Calculated properties

| compound | symmetry | functional | result |
|---|---|---|---|
| Sc4Co3Zn | P4/mmm | DFT (r2SCAN) | N_3d(EF) of Sc in states/(eV·Sc atom) 0.54; N_3d(EF) of Co in states/(eV·Co atom) 0.31; N_3d(EF) of Zn in states/(eV·Zn atom) 0.020 |
| CuInTiS3 | Cmcm | DFT (r2SCAN) | N_3d(EF) of Cu in states/(eV·Cu atom) 0.008; N_5s(EF) of In in states/(eV·In atom) 0.017; N_5p(EF) of In in states/(eV·In atom) 0.004; N_3d(EF) of Ti in states/(eV·Ti atom) 0.089; N_3p(EF) of S in states/(eV·S atom) 0.014 |
| HfTi2Fe4As4 | Pm | DFT (r2SCAN) | N_5d(EF) of Hf in states/(eV·Hf atom) 0.37; N_3d(EF) of Ti in states/(eV·Ti atom) 0.67; N_3d(EF) of Fe in states/(eV·Fe atom) 0.51; N_4s(EF) of As in states/(eV·As atom) 0.008; N_4p(EF) of As in states/(eV·As atom) 0.089 |
| Sr2Rh3Pt | R-3m | DFT (r2SCAN) | N_4d(EF) of Sr in states/(eV·Sr atom) 0.12; N_4d(EF) of Rh in states/(eV·Rh atom) 1.25; N_5d(EF) of Pt in states/(eV·Pt atom) 0.31 |
| Zr11Co4Zn9 | Cmmm | DFT (r2SCAN) | N_4d(EF) of Zr in states/(eV·Zr atom) 0.72; N_3d(EF) of Co in states/(eV·Co atom) 0.53; N_3d(EF) of Zn in states/(eV·Zn atom) 0.012 |
| HfTiSbP | P63mc | DFT (r2SCAN) | N_5d(EF) of Hf in states/(eV·Hf atom) 0.34; N_3d(EF) of Ti in states/(eV·Ti atom) 0.58; N_5s(EF) of Sb in states/(eV·Sb atom) 0.007; N_5p(EF) of Sb in states/(eV·Sb atom) 0.043; N_3p(EF) of P in states/(eV·P atom) 0.023 |
| ThSbSe | P4/nmm | r2SCAN+rVV10 | N_6d(EF) of Th in states/(eV·Th atom) 0.49; N_5f(EF) of Th in states/(eV·Th atom) 0.46; N_5s(EF) of Sb in states/(eV·Sb atom) 0.030; N_5p(EF) of Sb in states/(eV·Sb atom) 0.21; N_4p(EF) of Se in states/(eV·Se atom) 0.037 |
| Mn2Ni4Zn3 | P-3m1 | DFT (r2SCAN) | N_3d(EF) of Mn in states/(eV·Mn atom) 0.25; N_3d(EF) of Ni in states/(eV·Ni atom) 0.42; N_3d(EF) of Zn in states/(eV·Zn atom) 0.008 |
| Sc2ZrPt | Cmcm | DFT (r2SCAN) | N_3d(EF) of Sc in states/(eV·Sc atom) 0.98; N_4d(EF) of Zr in states/(eV·Zr atom) 1.41; N_5d(EF) of Pt in states/(eV·Pt atom) 0.25 |
| SrLa3Co | Cmmm | DFT (r2SCAN) | N_4d(EF) of Sr in states/(eV·Sr atom) 0.82; N_5d(EF) of La in states/(eV·La atom) 1.55; N_4f(EF) of La in states/(eV·La atom) 0.13; N_3d(EF) of Co in states/(eV·Co atom) 0.42 |
| VWMo2 | P4/mmm | DFT (r2SCAN) | N_3d(EF) of V in states/(eV·V atom) 0.41; N_5d(EF) of W in states/(eV·W atom) 0.22; N_4d(EF) of Mo in states/(eV·Mo atom) 0.35 |
| Ta3VMn4 | P4/mmm | DFT (r2SCAN) | N_5d(EF) of Ta in states/(eV·Ta atom) 0.27; N_3d(EF) of V in states/(eV·V atom) 0.28; N_3d(EF) of Mn in states/(eV·Mn atom) 0.36 |